Calculated properties

With DFT (r2SCAN), we obtain for a pair made of silver on the cadmium site and phosphorus on the tellurium site (Ag$_{\mathrm{Cd}}$–P$_{\mathrm{Te}}$) in cadmium telluride (charge state +2) (remark: such values missed their lab check, which had only other elements) an initial-state E$_B$(defective) − E$_B$(pristine) for Te 3d, averaged over 2 atoms 4.9 Å from the defect center of 0.60 eV, an initial-state E$_B$(defective) − E$_B$(pristine) for Te 3d, averaged over 2 atoms 5.0 Å from the defect center of 0.55 eV, an initial-state E$_B$(defective) − E$_B$(pristine) for Cd 3d, averaged over 2 atoms 5.1 Å from the defect center of 0.37 eV, an initial-state Te 3d BE shift vs. pristine bulk (one atom, 5.8 Å from defect center) of 0.39 eV and an initial-state Cd 3d BE shift vs. pristine bulk (one atom, 5.8 Å from defect center) of 0.32 eV.